Simulation summary

r²SCAN-D4/SMD//B3LYP-D4 with 12 explicit outer waters predicts that the aqueous equilibrium [SnCl2(H2O)4]²⁺ + Cl⁻ ⇌ [SnCl3(H2O)3]⁺ + H2O (remark: the same calculation in ωB97M-V/SMD missed its lab check; the method's mean absolute error on like measurements is 1.9 log units) has a log₁₀ K<sub>bind</sub> (25 °C) of 2.8.
r²SCAN+rVV10 predicts that the removal of one surface atom as H2O(g) on hydroxylated rutile SnO2(110), with 4.7 terminal OH and 4.7 bridging OH per nm², after adsorbing 0.8 HCl per nm² (1.29 nm² surface cell) (remark: not checked against measurements; an upper bound; sensitive to the slab's thickness) has a lowest removal energy found among the sites, with any ligands supplied by the surface of 0.67 eV.
r²SCAN gives a Ga atom (bonded to 4 O; 3.05 Å from the defect) at interstitial H (charge -1; as a hydroxyl; nearest metals Ga at 2.4 Å, In at 2.5 Å, Ga at 3.0 Å, In at 3.3 Å and Ga at 3.3 Å) in amorphous InGaZnO_x (In/Ga/Zn molar ratio 1/2/1) (remark: such values missed their lab check; a learned potential made the glass; metals trap two of the electrons, and in HSE06 such forms are almost never as stable as charge +1; includes a lasting rearrangement of the glass) a ⁷¹Ga quadrupole coupling C_Q (eQV_zz/h) of -5.0 MHz and a quadrupole asymmetry parameter η of 0.82.
GGA-PBEsol gives the band of the wag of BH2 bonded to Si (one mode per cell) at the reacting site after the step BH3(g) → BH2* + H* (at two bonded surface atoms (bare Si and bare Si)) on otherwise H-covered Si(110) (1.3 nm² cell) (remark: the product may have lower forms) an ω<sub>harm</sub> of 777 cm-1.
r²SCAN predicts that an In atom (bonded to 5 O; 3.41 Å from the defect) at interstitial H (charge +1; as a hydroxyl; nearest metals In at 2.6 Å, In at 2.7 Å, In at 2.8 Å, In at 2.9 Å and In at 3.1 Å) in amorphous In2O3 (remark: not checked against measurements; a learned potential made the glass; without the cell's charged background, about 0.2 eV higher per unit of positive charge; with the core hole its sign may differ) has an initial-state In 1s core-level shift (CLS) from the mean In binding energy in the defect-free film of 0.39 eV and a defect-induced initial-state shift in the In 1s binding energy of the same atom of 0.08 eV.
HSE gives the C–P complex (C<sub>O</sub>–P<sub>Si</sub>) in quartz (SiO<sub>2</sub>) (space group P3<sub>2</sub>21) (spin-1/2 center with charge 0 and roughly C1 symmetry) a total carbon spin population of 0.79 electrons, a total oxygen spin population of 0.13 electrons, a total phosphorus spin population of 0.06 electrons and a total silicon spin population of 0.02 electrons.
ωB97M-V with measured sublimation enthalpies and rev-vdW-DF2's formation energy of the solid gives the reaction MoH2Cp2(g) + 2 SiHCl3(g) + 2 H2(g) → MoSi2(s) + 2 CpH(g) + 6 HCl(g) (remark: this method missed its lab check) a ΔH<sub>rxn</sub>(298 K) of 2.78 eV.
r²SCAN+rVV10 gives HfI<sub>4</sub> on clean α-Al<sub>2</sub>O<sub>3</sub>(0001) (molecularly adsorbed at 0.73 per nm²) (remark: at best metastable, as a reacted form is lower in r2SCAN+rVV10) a net Bader charge of the adsorbate of -0.21 e and an adsorption-induced change in vacuum level, ΔE<sub>vac</sub> of 0.52 eV.
GGA-PBEsol gives Cl substituting for Al at the Σ5 (310)[001] symmetric tilt grain boundary in CsCl-type RuAl (one solute atom per 0.84 nm²) (remark: not checked against measurements) a change in ideal work of separation per segregant atom, Rice-Wang thermodynamic model, segregant at its most favourable site on either fracture surface (negative if embrittling) of -2.43 eV.
r²SCAN predicts that the Σ3 (111)[1-10] symmetric tilt grain boundary in rock-salt ZrN (remark: not checked against measurements) has a separation work of 5.50 J/m^2.
DFT-LDA gives w-Al<sub>0.67</sub>Sc<sub>0.33</sub>N with Be at 12.5% of the metal sites and charge-balancing vacancies at 4.17% of the N sites (no applied stress, one SQS realization with cell contents Al<sub>26</sub>Sc<sub>16</sub>Be<sub>6</sub>N<sub>46</sub>) (remark: the same calculation in r2SCAN+rVV10 missed its lab check) a high-frequency relative permittivity ε<sub>∞</sub> perpendicular to c of 5.51 and an optical dielectric constant along the c-axis of 5.93.
r²SCAN+rVV10 gives wz-Al<sub>0.75</sub>Sc<sub>0.25</sub>N with a cation-site B concentration of 8.33% ((0001) film, biaxial strain ε = +3%, one quasi-random cation arrangement in an Al<sub>32</sub>Sc<sub>12</sub>B<sub>4</sub>N<sub>48</sub> cell) (remark: not checked against measurements) an a-axis lattice parameter of 3.302 Å and a lattice parameter c of 4.791 Å.
ωB97M-V//ωB97X-D3(BJ) predicts that the gas-phase dissociative electron attachment e⁻ + CBrI2 → CBrI + I⁻ (remark: not checked against measurements) has a thermochemical onset at 0 K of -1.16 eV.
DD-PBE0 on HSE06 geometries gives a missing Ga atom (v<sub>Ga</sub>) in monoclinic Ga<sub>2</sub>O<sub>3</sub> (charge +1, spin 1, on the Ga site with 4 O at a mean 1.84 Å, about C1 symmetry, nucleus: Ga with 4 O at 1.80 to 1.99 Å, 6.39 Å from the atom with the most spin) (remark: a lower, rearranged state exists; the state is in doubt) a ⁶⁹Ga quadrupole coupling constant of 52.7 MHz and an integrated spin magnetization in the atom's Voronoi volume of -0.001 electrons.
RPBE ΔSCF on r²SCAN+rVV10 geometries gives a C atom (in C2H5; bonded to 3 H and C, and to Co of the surface) of reacted AlEt3 (split into C4H10Al (on Co) and C2H5 (on Co)) on adsorbate-free Co (0001) facet (at a coverage of 1.19/nm²) (remark: not checked against measurements; other products may be lower) a core-level C 1s binding-energy shift (relative to C bonded to 3 H and C in gaseous AlEt3, after adding the adsorbate-free surface's work function) of -0.77 eV.
CCSD(T)//ωB97X-D3(BJ) predicts that the gas-phase dissociative ionization e⁻ + c-C4H8 → C4H7⁺ (SMILES [CH]1CCC1) + H + 2 e⁻ (parent molecule: cyclobutane) has a thermochemical onset at 0 K of 11.14 eV.